Calculations on the reaction O-H* + Si2Cl6 → O-Si(SiCl3)Cl2* + HCl (first ligand exchange; SiCl3 = trichlorosilyl) on hydroxylated m-HfO<sub>2</sub>(-111) with 2.3 terminal OH, 2.3 bridging OH and 2.3 H<sub>2</sub>O per nm² (calculated in a cell of 1.31 square nanometers) with r²SCAN+rVV10 (remark: not checked against measurements; includes a rearrangement of the surface; other bonds change too) yield a reactant adsorption energy (negative if bound) of -0.92 eV.
Calculations on a C atom (in C2H6ClO3Si; bonded to 3 H and Si) of the adsorbed product of the step O-SiMe2Cl* + O3 → O-SiMeCl(OOOMe)* (earlier: SiMe2Cl2 binds at O-H and loses Cl as HCl) on (101) face of alpha-cristobalite SiO<sub>2</sub> carrying 4.9 hydroxyls per square nanometre as single silanols (adsorbed at an areal density of 0.61/nm²) with PBEsol ΔSCF on r²SCAN+rVV10 geometries (remark: its lab check passed, but had no case like this; the product may have lower forms) yield a binding energy E<sub>b</sub> of the carbon 1s level with respect to the vacuum level of the surface without adsorbates (calibrated to one measured line) of 290.10 eV.
Calculations on the lithium-nitrogen pair (Li<sub>Ga</sub>–N<sub>O</sub>) in beta-Ga<sub>2</sub>O<sub>3</sub> in C2/m (charge +3, at a 4-fold site of Ga and a 3-fold site of O, C1 symmetry, local vibrational mode: the highest of 3, mainly a stretch of O-N) with r2SCAN (remark: its lab check passed, but had no case like this) yield a harmonic ¹⁴N → ¹⁵N isotope shift for the defect N atom of -26.6 cm^-1 and a harmonic isotopic shift on replacing ¹⁶O with ¹⁸O at a site 1.23 Å from the defect's N of -32.4 cm^-1.
With optB88-vdW//rev-vdW-DF2, we obtain for the surface reaction SiH<sub>2</sub>I<sub>2</sub>* → SiHI<sub>2</sub>* + H* over CoSi(100) (Co/Si termination) at an acac coverage of 2.6 per nm² (1.56 nm² cell, acac: acetylacetonate) (remark: the same calculation in rev-vdW-DF2 missed its lab check on clean surfaces' barriers; it may split as it lands) an activation energy from the adsorbed reactant of 0.21 eV.
With r2SCAN, we obtain for an O atom (bonded to 3 In; to 4 In without the defect; 2.39 Å from the defect) at an O vacancy (charge +2; the missing O was bonded to 4 In; nearest metals In at 2.1 Å, In at 2.1 Å, In at 2.6 Å, In at 3.0 Å and In at 3.5 Å) in a-In<sub>2</sub>O<sub>3</sub> (remark: such values missed their lab check; a learned potential made the glass) a C_Q(¹⁷O) of 4.41 MHz and an electric-field-gradient (EFG) asymmetry η of 0.13.
With r²SCAN on HSE06 geometries, we obtain for the lithium-zinc pair (Li<sub>Al</sub>–Zn<sub>Al</sub>) in AlN (charge -1, spin 1, about Cs symmetry, nucleus: Al with 4 N at 1.87 to 1.91 Å, 1.91 Å from the atom with the most spin) (remark: the isotropic part lacks core polarization) an isotropic component of the aluminum-27 hyperfine interaction of -12.1 MHz and a ²⁷Al dipolar hyperfine coupling b (A<sub>∥</sub> = a<sub>iso</sub> + 2b) of 0.54 MHz.
With RPBE ΔSCF on r²SCAN+rVV10 geometries, we obtain for a C atom (bonded to 2 H and 2 C; 2.9 Å above the adsorbate-free surface's top heavy atom) of intact adsorbed Ru(EtCp)2 on uncovered, distorted (100) face of TaN in its cubic phase (adsorbed at an areal density of 0.65/nm²) (remark: its lab check passed, but had no case like this; the thin slab distorts; the surface is metastable, as it has a lower form; a lower magnetic state wasn't used; partly dissociated, with a bond stretched by over 18%; the slab is probably too thin, so it may be 0.4 eV off; a bond of the surface opens) a C 1s core-level binding energy relative to E<sub>F</sub> (calibrated against one experimental peak) of 285.47 eV.
With HSE06 on r²SCAN geometries, we obtain for a Zn atom (bonded to 5 O; 3.75 Å from the defect) at interstitial H (charge -1; as H on metal; nearest metals Ga at 1.7 Å, Ga at 1.8 Å, Zn at 2.7 Å, Zn at 3.0 Å and Ga at 3.1 Å) in amorphous gallium zinc oxide with an atomic Ga:Zn ratio of 2:1 (remark: such values missed their lab check; a learned potential made the glass; usually not the lowest form at this charge) a C_Q(⁶⁷Zn) of -12.9 MHz.
Calculations on anatase TiO2 with 1 Sc for Ti and 1 interstitial Li in 16 formula units (lowest arrangement found, stress-free, space group Pmm2) with PBEsol (remark: not checked against measurements) yield a wavenumber of the lowest-lying optic mode at the Brillouin-zone centre (49-atom cell, no LO–TO splitting) of 50 cm^-1 and a maximum zone-center optical frequency ω<sub>max</sub> for the 49-atom cell excluding LO-TO splitting of 813 cm^-1.
Calculations on an O atom (neighbours Zn at 2.08 Å (which has 4 O), In at 2.09 Å (5 O), In at 2.17 Å (5 O), In at 2.37 Å (6 O)) in amorphous indium zinc oxide with an atomic In:Zn ratio of 5:1 (melt-quench model no. 1, without defects, 1 eV smearing, energy calibration from the experimental ZnO peak position) with LAK with a full core hole on r²SCAN geometries (remark: such values missed their lab check; a learned potential made the glass) yield an O K-edge onset energy (σ = 0.25 Mb) of 531.50 eV, a centroid energy of the O K-edge absorption spectrum between 528 and 548 eV of 537.98 eV, an E<sub>peak</sub> (O K-edge XAS, peak 1 of 3) of 533.1 eV, a position of the 2nd of 3 oxygen K-edge absorption peaks of 537.3 eV and a position of the 3rd of 3 oxygen K-edge X-ray absorption peaks of 545.8 eV.
With r2SCAN, we obtain for vacancy-assisted tin migration in MoP in P-6m2 (substitutional on the P site, paired with a P vacancy, chemical potentials limited by the elemental phases or spontaneous vacancy formation, competing compounds neglected) (remark: this method missed its lab check; diffusion in real samples may be far faster) an activation energy of diffusion with equilibrium vacancies, Mo-rich of 3.87 eV and an activation energy of diffusion with equilibrium vacancies, P-rich of 5.28 eV.
With LAK on r²SCAN geometries, we obtain for an O atom (bonded to 4 In; 3.80 Å from the defect) at an O vacancy holding one H (charge -1; as H on metal; the missing O was bonded to 4 In; nearest metals In at 1.9 Å, In at 1.9 Å, In at 2.2 Å, In at 2.7 Å and In at 3.9 Å) in a-InGaZnO (In:Ga:Zn = 4:1:1) (remark: such values missed their lab check; a learned potential made the glass; it may ionize in a larger cell; metals trap two of the electrons, and in HSE06 such forms are almost never as stable as charge +1) a C_Q(¹⁷O) of 1.63 MHz.
Calculations on an isolated slab with 6 metal-atom layers built from bulk P21/c ZrO<sub>2</sub> in the (001) orientation (2×1 lateral cell (54 Å²), no adsorbates, 2 substitutional Ga at Zr sites and 1 V_O, dopants in the subsurface cation layer) with one-shot HSE06 on r²SCAN+rVV10 orbitals and geometries (remark: the same calculation in r2SCAN+rVV10 missed its lab check; the doped film is only metastable; the doped film is only metastable with the dopants in the middle) yield an energy change on moving Ga from the film's middle to the site, negative if favorable of -0.360 eV per Ga.
Calculations on P on Zn's site in zinc-blende ZnSe in F-43m (charge +1, no free-carrier scattering, 1e20 defects/cm³) with r²SCAN + T-matrix and Boltzmann transport (remark: this method missed its lab check on dopants that give free carriers; the defect's scattering is probably a little low) yield a lattice thermal conductivity at room temperature with defect scattering from force-constant changes only of 8.44 W/m-K.
Calculations on an ordered monolayer of the sulfonic acid C12H26O3S (R-SO3H → RSO3* + ½ H2, R = dodecyl) on bare Pt(111) with BEEF-vdW on rev-vdW-DF2 geometries (remark: this kind of calculation missed its lab check; at one density or more, includes a rearrangement of the surface) yield a molecular areal density of lowest energy per molecule (candidates 3.75, 4.28 and 5) of 3.75 molecules/nm².
With B2GP-PLYP-D3(BJ)//ωB97X-D3(BJ), we obtain for the gas-phase dissociative electron attachment e⁻ + AsMe2(NHtBu) → AsMe2 + NHtBu⁻ (remark: not checked against measurements) a reaction threshold energy from thermochemistry at 0 K of 1.99 eV.